First-principles data

Compound	System	Theory	Remark	Difference in average electron barrier height of the two interfaces (polarization up minus down) [eV]	ΔE (Pup state minus P_down state) [J m-2]	Voltage on the top electrode that equalizes the depths of the two ferroelectric wells, to first order [V]
shorted FeCAP made of (001)-oriented Pca21 HfO₂ and W(110) electrodes	8 cation planes thick, bcc W strained to fit the film, abrupt single-domain model, polarization counted from cubic fluorite, with 1/2 H added for each outermost cation at its top interface	r2SCAN+rVV10	not checked against measurements	-0.16	-0.11	0.09